Si: silicon with 3 Si removed, in charge state −1, structure 37e1cb by PBEsol => net change in energy since the start 0.00 eV